First-principles data

| formula | symmetry | system | functional | remark | result |
|---|---|---|---|---|---|
| Si nitride Si-N bond cleavage by HF₂⁻ (SiF₃-NHSi(OH)₃ cluster, aqueous phase) | - | 3 additional explicit water molecules, 1 M etchant, associative mechanism | PBE0-D3(BJ)/SMD//B3LYP-D4 | this method missed its lab check | Gibbs energy of the fourth transition state relative to the separated reactants (Si-N breaks and H transfer, 25 °C) -31.3 kJ/mol; Gibbs energy of the product complex relative to the separated reactants (25 °C) -79.6 kJ/mol |
| ZrOs | Pm-3m | r2SCAN structure | HSE06 hybrid DFT | - | ballistic conductance per area (across the (001) plane) 0.309 ×10¹⁵ S/m²; ballistic conductance per area (across the (110) plane) 0.314 ×10¹⁵ S/m²; ballistic conductance per area (across the (111) plane) 0.317 ×10¹⁵ S/m² |
| (0001)-cut slab of B4 (wurtzite, P63mc) GaN with 3 cationic layers and vacuum on both sides | - | 2×2 lateral cell of 35 Å², positive face decorated with OH⁻ and negative face with H⁺, 3 per face per cell | HSE06 on r²SCAN+rVV10 geometries | not checked against measurements; sensitive to the arrangement of H | vacuum level at the polarization's positive face minus that at its negative face 2.52 eV |
| surface reaction Al(C₂H₅)₂Br* → Al(C₂H₅)₂* + Br* on the Al-terminated γ-TiAl(110) surface | - | - | harmonic transition-state theory on rev-vdW-DF2 | this method missed its lab check on barriers; a reactant or product has no intact minimum; further bonds break past the saddle | log10 of the forward rate constant in s⁻¹ (200 °C) 11.3; log10 of the forward rate constant in s⁻¹ (300 °C) 11.6; log10 of the forward rate constant in s⁻¹ (400 °C) 11.7; log10 of the reaction probability per collision from the gas (300 °C) 0.0 |
| amorphous In-Ga-Zn oxide (In:Ga:Zn = 3:2:1) | - | O atom (bonded to 2 In and 1 Ga; 3.29 Å from the defect) at an O vacancy (charge 0; the missing O was bonded to 3 In and 1 Ga; nearest metals Ga at 1.4 Å, In at 1.8 Å, In at 2.3 Å, In at 2.9 Å and Ga at 3.7 Å) | r2SCAN meta-GGA | not checked against measurements; a learned potential made the glass; the structure isn't a minimum in HSE06; with the core hole its sign may differ | initial-state O 1s binding-energy shift (relative to its element's mean in the defect-free film) 0.27 eV; initial-state O 1s binding-energy shift (relative to the same atom without the defect) -0.18 eV |
| clean Mo(110) surface | - | Al atom (bonded to 3 C, and to 3 Mo of the surface) of intact adsorbed AlEt3, surface coverage 0.89 nm⁻² | RPBE ΔSCF on r²SCAN+rVV10 geometries | its lab check passed, but had no case like this; its calibration, in a metal, may not carry over; at best metastable, as a reacted form is lower | core-level Al 2p3/2 binding energy (from the Fermi level, calibrated to one measured line) 72.04 eV |
| perovskite SrTiO3 with 2 Zr for Ti in 8 formula units | - | one quasi-random cell, stress-free, space group Cc, pseudocubic axes a ≤ b ≤ c, single domain at 0 K and fixed strain | DFT (PBEsol) | the same calculation in r2SCAN+rVV10 missed its lab check; a very soft mode makes the permittivity uncertain along one axis; functionals disagree over twofold along one direction; the cell is polar, so this may be a frozen ferroelectric's response; omits the quantum motion that keeps real SrTiO3 non-polar | mean static permittivity 116; static permittivity along a 149; static permittivity along b 149; static permittivity along c 49.4 |
| otherwise H-covered Si(110) | - | reaction Si2H6(g) → Si2H5* + H* (dissociative adsorption) at two bonded surface atoms (bare Si and bare Si), 1.25 nm² cell | r²SCAN+rVV10 | - | Si-Si distance at the transition state (a bond that the reaction forms) 2.90 Å; H-Si distance at the transition state (a bond that the reaction forms) 1.59 Å; Si-H distance at the transition state (a bond that the reaction breaks) 1.73 Å; lower bound on the transition state's imaginary frequency 152 cm-1 |
| Al₃Zr | Pm3̄m, No. 221 | substitutional Cl impurity at the Zr site | PBEsol + defect scattering theory | not checked against measurements | residual resistivity in the dilute limit 9.18 μΩ cm per at.% |
| MoCl2 adsorbed on Mo/Si-terminated tetragonal MoSi2(110) | - | - | RPBE//rev-vdW-DF2 | the same calculation in rev-vdW-DF2 missed its lab check | formation energy (against Mo(s), HCl(g) and H2(g)) -1.55 eV |
| wurtzite GaN with Sc on 33.3% of the cation sites, with the dopants filling adjacent basal planes in turn | - | stress-free, Ga32Sc16N48 cell | HSE06 hybrid DFT | not checked against measurements | electromechanical coupling kt² 3.1 % |
| clean W(110) surface | - | reaction [C4H10O3P]* + MoOCl4 → Cl* + [C4H10O3P]MoOCl3* at a full inhibitor layer of butylphosphonic acid (bound by BuPO3H2 → PC4H10O3* + ½ H2; 5.4 per nm²), less one molecule per cell,, 1.48 nm² periodic slab, gas held at 10 Pa | transition-state theory on rev-vdW-DF2//r²SCAN+rVV10 | not checked against measurements; each molecule is taken to wait as the bound ion; from a constrained structure, not a true saddle; the adsorbed precursor is ionized, so this holds only at about one per cell; the product can fall back, so it assumes a further step that takes 1 s; the reference layer relaxed to a lower form; with estimated vibrations | log10 of the net rate per site in s⁻¹, ignoring competing reactions (250 °C) -8.0; log10 of the net rate per site in s⁻¹, ignoring competing reactions (400 °C) -6.6; log10 of the net rate per site in s⁻¹, ignoring competing reactions (550 °C) -5.6 |
| MeNH2 adsorbed on hydroxylated anatase TiO2(001), with 4.7 terminal OH per nm² | - | coverage 0.78 per nm², intact | HSE06-D3//r²SCAN+rVV10 | not checked against measurements; the real surface's reconstruction is left out; at best metastable, as a reacted form is lower in r2SCAN+rVV10 | adsorption energy (negative if bound) -1.07 eV |
| gas-phase reaction PtCl₂(CO)₂ + HI → PtClI(CO)₂ + HCl | - | - | transition-state theory with Eckart tunneling on PBE0-D3(BJ)//ωB97X-D3(BJ) | the same calculation in ωB97M-V missed its lab check on rates | log10 of the rate constant in cm³ molecule⁻¹ s⁻¹ (100 °C, high-pressure limit) -18.8; log10 of the rate constant in cm³ molecule⁻¹ s⁻¹ (200 °C, high-pressure limit) -17.6; log10 of the rate constant in cm³ molecule⁻¹ s⁻¹ (300 °C, high-pressure limit) -16.8; log10 of the rate constant in cm³ molecule⁻¹ s⁻¹ (400 °C, high-pressure limit) -16.2 |
| w-ZnS:Mg with Mg at 8.33% of cation sites | - | fully relaxed, single Zn₄₄Mg₄S₄₈ SQS | HSE06 hybrid DFT | this method missed its lab check | computed band gap (counting any defect levels) 3.44 eV |
| tetragonal P42/nmc ZrO₂ with Y substituting 6.25% of the cation sites and charge-compensating vacancies on 1.56% of the O sites | - | Zr₃₀Y₂O₆₃ SQS supercell, one configuration, matched to the polar phase's (001) plane at -1% biaxial strain, own lowest-energy orientation | r2SCAN meta-GGA | not checked against measurements | shortest edge of the pseudocubic cell 5.037 Å; middle edge of the pseudocubic cell 5.129 Å; longest edge of the pseudocubic cell 5.243 Å |
| amorphous ternary oxide containing indium and zinc in a mole ratio of 1 to 3 | - | In atom (neighbours O at 2.17, 2.23, 2.23, 2.25, 2.28 and 2.31 Å; nearest metal Zn at 2.89 Å; 4.71 Å from the defect) at an O vacancy (charge +1; the missing O was bonded to 1 In and 3 Zn; nearest metals In at 1.9 Å, Zn at 2.2 Å, Zn at 2.5 Å, Zn at 2.5 Å and In at 3.3 Å) | r2SCAN meta-GGA | a learned potential made the glass; it may ionize in a larger cell; this form is never the stable one in HSE06 | net s spin on the atom (in its PAW sphere) 0.009 electrons; net p spin on the atom (in its PAW sphere) 0.000 electrons; net d spin on the atom (in its PAW sphere) 0.000 electrons |
| reaction HCl* → Cl* + H* on Si/Ti-terminated C54-TiSi2(131) (axes a < b < c) | - | - | rev-vdW-DF2 | this method missed its lab check; probably too high; no saddle, as the path falls straight to the products; a reactant or product has no intact minimum | energy of the proposed path's top relative to the gas-phase reactant -0.71 eV |
| the reaction cyclo[C(CH2CH3)(SiI)CHCHCHCH]* → (EtCp)* + SiI* on Ru/Si-terminated CsCl-type RuSi(110) | - | - | r²SCAN+rVV10//rev-vdW-DF2 | not checked against measurements | reaction energy (each species adsorbed separately) 0.08 eV |
| gas-phase reaction WCl6 + H2 → WHCl5 + HCl | - | - | ωB97M(2)//PBE0-D3(BJ) | not checked against measurements | reaction enthalpy at 298 K 68.2 kJ/mol |
| RhCl(PF₃)₂/RhAl(110) with mixed Al/Rh termination | - | - | rev-vdW-DF2 | this method missed its lab check; some starts fell apart, so it may be short-lived | adsorption energy (negative if bound) -3.07 eV; formation energy (against Rh(s), HCl(g), HF(g), PH3(g) and H2(g)) -5.76 eV |
| near-interface hydrogen interstitial in HfO₂/SiO₂/strained Si₀.₇₅Ge₀.₂₅(001) (lattice-matched in plane to Si) | - | 0.6 Å into the amorphous SiO2 from interface 4, the lower (001) face of Si0.75Ge0.25 against SiO2, bonded to 2 Si at charge +1, bonded to 1 Si at charge -1 | HSE06 hybrid DFT | one site in one model; a metastable level; its depth differs with its charge; this method missed its lab check | transition level above valence band of Si0.75Ge0.25 (+1/-1) 0.43 eV |
| oxygen-deficient ferroelectric o-phase HfO₂ (Pca2_1), uncompensated, O-site vacancy fraction 1.56% | - | (111) film at 0% biaxial strain, Hf32O63 cell, uniform polarization reversal with oxygen crossing the cation planes, through Pbcm | r²SCAN+rVV10 | - | volume per cation site (at the transition state) 32.36 Å³; computed band gap (at the transition state) 2.47 eV |
| gaseous MoO2(acac)2⁺ | - | doublet, cation of: bis(acetylacetonato)dioxomolybdenum | ωB97X-D3(BJ) | - | shortest Mo-O distance (center to ligand) 1.655 Å; longest Mo-O distance (center to ligand) 2.360 Å; smallest O-Mo-O angle 74 degrees; largest O-Mo-O angle 167 degrees |